Within r²SCAN+rVV10, NiSi2S5 (space group I212121) is found to have a V/N of 20.4 Å³ per atom.
Within r²SCAN+rVV10, Bi2 Ni4 S1 (space group Cmcm) is found to have a V/N of 15.9 Å³ per atom.
Co1 F1 O2 Sr1 (space group P21/m) was studied in r²SCAN+U, where its V/N equals 12.7 Å³ per atom.
Within DFT-r2SCAN, ReSi18(NH)9(NH2)N20 (space group P1) is found to have a V/N of 10.2 Å³ per atom.
Within DFT-r2SCAN, Ga2 Ge1 N4 Sr1 (space group Cmc21) is found to have a V/N of 13.0 Å³ per atom.
Within DFT-r2SCAN, Co5 Ga8 (space group P4/mmm) is found to have a V/N of 13.7 Å³ per atom.
Within DFT-r2SCAN, Hf2 Li4 S6 Ti1 (space group P21/m) is found to have a V/N of 16.5 Å³ per atom.
Pd7 Te1 (space group Fm-3m) was studied in DFT-r2SCAN, where its V/N equals 15.7 Å³ per atom.
Within r²SCAN+rVV10, Ag1 Lu1 Sr1 Te3 (space group Cmcm) is found to have a V/N of 29.8 Å³ per atom.
Within DFT-r2SCAN, ScTiTa2B8 (space group Pmmm) is found to have a V/N of 9.1 Å³ per atom.
Within r²SCAN+rVV10, Ir2 Ni2 S5 (space group Cm) is found to have a V/N of 16.1 Å³ per atom.
BaFe2TiO6 (space group C2) was studied in r²SCAN+U, where its V/N equals 11.9 Å³ per atom.
Within DFT-r2SCAN, As4 Ba1 Ge2 Rh2 (space group Pc) is found to have a V/N of 22.2 Å³ per atom.
Co2 O3 (space group C2/m) was studied in r²SCAN+U, where its V/N equals 9.7 Å³ per atom.
Within r²SCAN+U, Hf2 Ni1 O6 (space group P21/c) is found to have a V/N of 10.5 Å³ per atom.
Within r²SCAN+rVV10, Fe1 La2 S4 (space group P21/c) is found to have a V/N of 23.8 Å³ per atom.